crystal  case  theory  remark  vibrational frequency in the harmonic approximation [cm⁻¹]  harmonic frequency of the deuterated isotopologue (D replacing H) [cm⁻¹]
a-SiO2 surface at a coverage of 4.1 OH/nm²  band of the Si-O stretch of O bonded to Hf and Si (mixed with the antisymmetric Hf-O stretch of O bonded to Hf and Si; the lower in wavenumber of 2 such; one mode per cell) at the reacting site after the step (O)2HfCl2* + H2O → (O)2HfCl(OH)* + HCl (earlier: HfCl4 binds at O-H and loses Cl as HCl, then the grafted group loses Cl as HCl to another O-H), 1.5 nm² per periodic cell  r2SCAN+rVV10  such values missed their lab check in r2SCAN+rVV10; one small patch, and a learned potential made the glass; the product may have lower forms  1028  1025